Calculated properties

| crystal | space group | theory | remark | net magnetic moment [μB per atom] | observed |
|---|---|---|---|---|---|
| Cd3MnFe4Ga4S16 | P1, #1 | DFT-HSE06 | the magnetic order is undecided | 0.18 | - |
| L12 FeNi3 | Pm-3m, #221 | DFT-r2SCAN | - | 1.33 | saturation moment per atom = 1.2 μB (Cu3Au type, ordered, approximate) |
| D022 TiAl3 | I4/mmm | DFT-r2SCAN | - | 0.00 | - |
| Cu5AlO3S | P4mm, #99 | r2SCAN+rVV10 | - | 0.00 | - |
| CuGaSi2N4 | I-4 | DFT-r2SCAN | - | 0.00 | - |
| SnTeO4 | Cmcm, #63 | r2SCAN+rVV10 | - | 0.00 | - |
| TlGeSe3 | R-3c, #167 | DFT-r2SCAN | - | 0.00 | - |
| Zr3Co3GeSi2 | P-62m, #189 | DFT-r2SCAN | - | 0.00 | - |
| La3Y2Si5 | Cmcm, #63 | DFT-r2SCAN | the magnetic order is undecided | 0.08 | - |
| Sr3LaWN5 | Pna21, #33 | DFT-r2SCAN | - | 0.00 | - |
| SrLa2CoO6 | P-1, #2 | r2SCAN+U | - | 0.00 | - |
| BaCaRe2O6 | P42/nmc, #137 | DFT-HSE06 | - | 0.00 | - |
| Mo3Ni3P2S | P-62m, #189 | DFT-r2SCAN | - | 0.00 | - |
| InWN3 | Cmme, #67 | r2SCANh | - | 0.00 | - |
| ZrRu2O7 | Pnna | r2SCAN+rVV10 | - | 0.00 | - |
| MnCoGe2 | P21/m, #11 | DFT-r2SCAN | - | 0.00 | - |